intermetallic BaPt3Al2 [P6/mmm] was studied in DFT-r2SCAN, where its modulus of rigidity (G) equals 61 GPa and its elastic modulus equals 158 GPa.

Within r2SCAN+rVV10, Al6ON5Cl [Cc] is found to have a modulus of rigidity (G) of 65 GPa and an elastic modulus of 160 GPa.

Within r2SCAN+rVV10, CsIr2P2 (cesium iridium phosphide) [I4/mmm] is found to have a modulus of rigidity (G) of 51 GPa and an elastic modulus of 125 GPa.

MgTe [F-43m] was studied in r2SCAN+rVV10, where its modulus of rigidity (G) equals 13 GPa and its elastic modulus equals 36 GPa.